DFT results

HfWTi2C4 (space group Pmmm) by r²SCAN+SOC => volume 11 Å³ per atom